{"compound": "K4Tl3MnO8", "space_group": "#12", "method": "r²SCAN shifted to the HSE06 gap", "refractive index at 589 nm (at 22° from c)": 1.99, "refractive index at 589 nm (along b)": 2.14, "refractive index at 589 nm (at 11° from a)": 2.27}
{"compound": "PS2", "space_group": "#5", "method": "r²SCAN+rVV10 shifted to the HSE06 gap", "refractive index at 589 nm (perpendicular to the ab plane)": 2.44, "refractive index at 589 nm (along b)": 2.61, "refractive index at 589 nm (along a)": 2.95}
{"compound": "ZrO(SO4)", "space_group": "#15", "method": "r²SCAN shifted to the HSE06 gap", "refractive index at 589 nm (at 32° from a)": 1.70, "refractive index at 589 nm (along b)": 1.78, "refractive index at 589 nm (at 31° from c)": 1.83}
{"compound": "Cs2Sr2BiP", "space_group": "P4mm", "method": "r²SCAN shifted to the HSE06 gap + SOC", "refractive index at 589 nm (across c)": 3.06, "refractive index at 589 nm (along c)": 3.38}
{"compound": "CsLi2BiI6", "space_group": "#148", "method": "r²SCAN+rVV10 shifted to the HSE06 gap", "refractive index at 589 nm (across c)": 2.23, "refractive index at 589 nm (along c)": 2.14}
{"compound": "C22H13ClN2", "space_group": "#2", "method": "r²SCAN+rVV10 shifted to the HSE06 gap", "refractive index at 589 nm (at 52° from c)": 1.62, "refractive index at 589 nm (at 21° from a)": 2.04, "refractive index at 589 nm (at 38° from c)": 2.79}
{"compound": "WCr2Si6", "space_group": "C222", "method": "r²SCAN shifted to the HSE06 gap", "refractive index at 589 nm (along a)": 6.53, "refractive index at 589 nm (along b)": 6.98, "refractive index at 589 nm (along c)": 5.18}
{"compound": "Pd2Te3", "space_group": "#63", "method": "r²SCAN+rVV10 shifted to the HSE06 gap", "refractive index at 589 nm (along a)": 5.00, "refractive index at 589 nm (along b)": 3.37, "refractive index at 589 nm (along c)": 4.42}
{"compound": "LiTlPaSe3", "space_group": "P21/m", "method": "r²SCAN+rVV10 shifted to the HSE06 gap", "refractive index at 589 nm (at 19° from a)": 2.44, "refractive index at 589 nm (at 19° from b)": 2.59, "refractive index at 589 nm (at 38° from c)": 2.60}
{"compound": "Na3Sc2PuS6", "space_group": "#12", "method": "r²SCAN shifted to the HSE06 gap", "refractive index at 589 nm (nearly perpendicular to the ab plane)": 2.21, "refractive index at 589 nm (at 7° from a)": 2.50, "refractive index at 589 nm (nearly perpendicular to the ac plane)": 2.51}
{"compound": "SrSiN2", "space_group": "#122", "method": "r²SCAN shifted to the HSE06 gap", "refractive index at 589 nm (across c)": 2.18, "refractive index at 589 nm (along c)": 2.12}
{"compound": "Sm2Hf2O5S2", "space_group": "#139", "method": "r²SCAN shifted to the HSE06 gap", "refractive index at 589 nm (across c)": 2.26, "refractive index at 589 nm (along c)": 2.25}
{"compound": "TiTeSe4", "space_group": "#12", "method": "r²SCAN+rVV10 shifted to the HSE06 gap", "refractive index at 589 nm (at 3° from c)": 1.94, "refractive index at 589 nm (along b)": 2.65, "refractive index at 589 nm (nearly perpendicular to the bc plane)": 3.62}
{"compound": "Pb3SnBr8", "space_group": "R-3m", "method": "r²SCAN shifted to the HSE06 gap + SOC", "refractive index at 589 nm (across c)": 2.45, "refractive index at 589 nm (along c)": 2.33}
{"compound": "Sr3In2P4", "space_group": "#58", "method": "r²SCAN+rVV10 shifted to the HSE06 gap", "refractive index at 589 nm (along a)": 3.07, "refractive index at 589 nm (along b)": 3.34, "refractive index at 589 nm (along c)": 3.28}
{"compound": "Ra2BiAt", "space_group": "#166", "method": "r²SCAN shifted to the HSE06 gap + SOC", "refractive index at 589 nm (across c)": 2.66, "refractive index at 589 nm (along c)": 3.17}